DFT results

With DFT (PBEsol), we obtain for CdZnS2 (P-4m2) a total energy with respect to the Pm structure of -11.82 meV/atom.